Computed values

* MoSeTe (P-3m1), under biaxial strain of -1.2% in the (0001) plane: PBE+D3(BJ) lowest Γ-point phonon frequency excluding acoustic modes (imaginary reported as negative) 31.67 1/cm
* W<sub>2</sub>Ir<sub>3</sub>Cu<sub>3</sub> (P-4m2), under 15 GPa: revPBE density of electronic states g(E) within roughly 0.2 eV on either side of the Fermi level 0.864 states/eV per atom